Simulation summary

We ran optB88-vdW//rev-vdW-DF2 on the H-transfer step from adsorbed CH3CH to the Rh(100) surface, CH3CH* → CH3C* + H* (remark: not checked against measurements) and found that its energy of reaction with all species adsorbed separately is -0.78 eV.
When layered hexagonal (held flat) AlN with Be on 25% of the cation sites and Sn on 25% of the cation sites (stress-free, one quasi-random Al24Be12Sn12N48 cell) is calculated with r²SCAN+rVV10 (remark: not checked against measurements), the a lattice parameter is 3.262 Å and the cell length c is 4.593 Å.
When an I atom (bonded to Al; accepting an H bond from O; one of 3 alike) of intact adsorbed AlI3 on α-cristobalite SiO2(101) slab with single (Q3) silanols at a coverage of 4.9 nm⁻² (surface concentration Γ = 0.61 nm⁻²) is calculated with r²SCAN on r²SCAN+rVV10 geometries, the Bader atomic charge q(I) in the electronic ground state is -0.70 e, the Bader charge on I in the core-hole state, including the charge of the hole is 0.06 e, the core-hole-induced increase in the adsorbate's Bader electron count (overestimates CT) is 0.09 and the CLS_max − CLS_min for I 3d5/2 over like atoms (initial state) is 0.23 eV.
When the pre-reaction complex of the gas-phase protolysis Al(OH)2F + H2O → Al(OH)3 + HF (multiplicity = 1) is calculated with ωB97M-V//ωB97X-D3(BJ) (remark: not checked against measurements), the ΔH(298 K) relative to separated reactants is -99.8 kJ/mol.